Calculated properties

When the reaction Ni(acac)2(g) + SiH3N(CH3)2(g) → NiSi(s) + 2 Hacac(g) + CH3NCH2(g) + H2(g) (Hacac: acetylacetone (enol), acac: acetylacetonate) is calculated with ωB97M-V with measured sublimation enthalpies and rev-vdW-DF2's formation energy of the solid (remark: this method missed its lab check), the change in enthalpy on reaction, ΔH, at 298 K is -0.37 eV.
When the reaction Ru(EtCp)(dmpd)(g) + CH3OH(g) → Ru(s) + Hdmpd(g) + EtCpH(g) + HCHO(g) (EtCpH: 1-ethylcyclopentadiene, Hdmpd: 2,4-dimethyl-1,3-pentadiene, dmpd: 2,4-dimethylpentadienyl) is calculated with CCSD(T) with measured sublimation enthalpies, the change in enthalpy on reaction, ΔH, at 298 K is 0.74 eV.
We ran ωB97M-V with measured sublimation enthalpies on the reaction MoCp(CO)2(NO)(g) + 11/16 CH3CH2OH(g) → Mo(s) + 7/8 CpH(g) + 1/8 CH2CHCCH(g) + 11/16 CH3CHO(g) + 3/2 CO2(g) + 5/8 HCN(g) + 3/16 N2(g) (remark: this method missed its lab check) and found that its change in enthalpy on reaction, ΔH, at 298 K is -1.63 eV.
When the reaction TiCl4(g) + 11/2 SiH4(g) → TiSi2(s) + 1/2 SiCl2(g) + 3 SiH3Cl(g) + 13/2 H2(g) is calculated with ωB97M-V with measured sublimation enthalpies and rev-vdW-DF2's formation energy of the solid (remark: this method missed its lab check), the change in enthalpy on reaction, ΔH, at 298 K is -0.70 eV.
When the reaction MoF5(g) + 13/4 SiH3N(CH3)2(g) → MoSi2(s) + 5/4 SiF4(g) + 13/4 HN(CH3)2(g) + 13/4 H2(g) is calculated with ωB97M-V with measured sublimation enthalpies and rev-vdW-DF2's formation energy of the solid (remark: this method missed its lab check), the change in enthalpy on reaction, ΔH, at 298 K is -7.95 eV.
When the reaction Ir(hfac)(CO)2(g) + 15/2 H2O2(g) → Ir(s) + 7 CO2(g) + 5 H2O(g) + 6 HF(g) (hfac: hexafluoroacetylacetonate) is calculated with CCSD(T) with measured sublimation enthalpies, the change in enthalpy on reaction, ΔH, at 298 K is -27.80 eV.
We ran ωB97M(2) with measured sublimation enthalpies on the net reaction WCl6 (gas) + 3/2 Si2H6 (gas) ⟶ W (solid) + 3 SiCl2 (gas) + 9/2 H2 (gas) (remark: the same calculation in ωB97M-V missed its lab check) and found that its change in enthalpy on reaction, ΔH, at 298 K is -0.14 eV.
We ran CCSD(T) with measured sublimation enthalpies on the reaction Rh(C2H4)2Cp(g) + 5 HCOOH(g) → Rh(s) + 2 C2H4(g) + 10 CO(g) + 15/2 H2(g) and found that its change in enthalpy on reaction, ΔH, at 298 K is 6.71 eV.
We ran CCSD(T) with measured sublimation enthalpies on the reaction Cu(P(CH3)3)Cp(g) + 15/2 N2O(g) → Cu(s) + P(CH3)3(g) + 5 CO(g) + 15/2 N2(g) + 5/2 H2O(g) and found that its change in enthalpy on reaction, ΔH, at 298 K is -20.02 eV.
When the reaction Pt(CH3)2(CO)2(g) + 7/2 O2(g) → Pt(s) + 2 CO2(g) + 2 CO(g) + 3 H2O(g) is calculated with ωB97M(2) with measured sublimation enthalpies (remark: the same calculation in ωB97M-V missed its lab check), the change in enthalpy on reaction, ΔH, at 298 K is -15.08 eV.